DFT results

| Crystal | Space group | Functional | Result | lab value |
|---|---|---|---|---|
| Pd2PtTl3 | Cccm | r²SCAN | phonon-limited resistivity at 300 K along the best direction 11.60 μΩ cm | - |
| triclinic AgNbMoO₆ | P-1 | r²SCAN | calculated Kane energy of the transition across the least direct gap 0.05 eV | - |
| orthorhombic RbKPdTe₂ | Imm2 | r²SCAN | electronic permittivity 6.83 | - |
| trigonal ordered MoTe₀.₅Se₁.₅ | P3m1 | optB86b-vdW | magnetic moment 0.00 μB/atom | - |
| KAuS2 | P4/mbm | r2SCAN, of the electrons alone, at long wavelengths | birefringence 1.056 | - |
| As2PTe3I3 | P31m | HSE | calculated band gap 1.34 eV | - |
| LiGaTiO4 | Imma | r²SCAN | magnetic moment 0.00 μB/atom | - |
| Be4O(SO4)3 | F-43c | r²SCAN | electronic permittivity 2.01 | - |
| monoclinic LiYSe₂ | Cm | r²SCAN | volume 23.5 Å³/atom | - |
| tetragonal SrCu₂P₄ | I4/mmm | GGA-PBE | formation energy -0.40 eV/atom | - |
| tetragonal Ta₂RuB₂ | P4/mbm | r²SCAN | magnetic moment 0.00 μB/atom | - |
| monoclinic BiSbS₃ | P2₁/m | GGA-PBEsol | formation energy -0.32 eV/atom | - |
| rhombohedral CsNa₄PbSb | R3m | r²SCAN | formation energy -0.32 eV/atom | - |
| LiCa4B3N6 | Im-3m | r²SCAN | electron effective mass 0.44 m_e | - |
| triclinic Ta₂NbN₃S₃ | P-1 | G0W0 with spin-orbit coupling | calculated band gap 1.50 eV | - |
| monoclinic vanadia (V₂O₅) | C2 | r2SCAN, of the electrons alone, at long wavelengths | refractive index 2.657; birefringence 0.056 | V2O5 (Pmmn): refractive index = 2.42 |